| Formula | Space group | Method | Result |
|---|---|---|---|
| monoclinic Ti$_{6}$RuAl | C2/m, No. 12 | r2SCAN | cell volume per atom 16.2 Å³/atom |
| La3Au3Zn | C2/m | r2SCAN | ρλ product along the least favorable axis 25.7 ×10⁻¹⁶ Ω m² |
| trigonal KIn(BF$_{4}$)$_{2}$ | P-3, No. 147 | HSE06 | calculated minimum direct band gap 6.18 eV; calculated band gap with SOC 5.90 eV |
| C6H6F4N4O8 | P21/c | r2SCAN+rVV10 | nearest-neighbour H–N distance 1.02 Å; nearest-neighbour C–H distance 1.09 Å; nearest-neighbour C–O distance 1.20 Å; nearest-neighbour O–N distance 1.21 Å; nearest-neighbour C–F distance 1.36 Å |
| Mg3CrTa3N8 | R-3m | r2SCAN | Cr quadrupolar coupling constant C$_{Q}$ (absolute value) 7.44 MHz; highest nuclear quadrupole resonance frequency of chromium 3.72 MHz; EFG tensor eigenvalue V$_{zz}$ for Ta 17.0 ×10²¹ V/m²; electric field gradient asymmetry η at the tantalum nucleus 0.41; Ta quadrupolar coupling constant C$_{Q}$ (absolute value) 1306 MHz; highest nuclear quadrupole resonance frequency of tantalum 275 MHz |
| triclinic C$_{14}$H$_{20}$O$_{3}$ | P-1, No. 2 | r2SCAN+rVV10 | electron effective mass 4.10 m_0 |
| rhombohedral BiAuIn$_{4}$Se$_{8}$ | R3m, No. 160 | r2SCAN+rVV10 | 6s-projected electron count per Bi site in the occupied bands 2.0; VBM-referenced center of mass of the occupied Bi 6s partial DOS -9.86 eV; 6p-projected electron count per Bi site in the occupied bands 2.3; 5d-projected electron count per Au site in the occupied bands 9.7; VBM-referenced center of mass of the occupied Au 5d partial DOS -2.96 eV; 5s-projected electron count per In site in the occupied bands 1.0 |
| cubic RbTlCa$_{2}$F$_{6}$ | Fm-3m, No. 225 | r2SCAN | energy offset between the first and second valence bands 0.70 eV |
| monoclinic PbGaF$_{5}$ | C2/c, No. 15 | HSE06 | calculated VBM–CBM gap 6.26 eV |
| In(IO3)3 | P63 | r2SCAN | energy offset between the first and second valence bands 0.00 eV |
| trigonal Co$_{7}$Ni$_{2}$ | P-31m, No. 162 | r2SCAN | mean ε2 over 800–2500 nm (interband only, no Drude term) 39 |
| rhombohedral Cs$_{3}$TeO$_{3}$F$_{3}$ | R3, No. 146 | r2SCAN | electron effective mass 0.72 m_0 |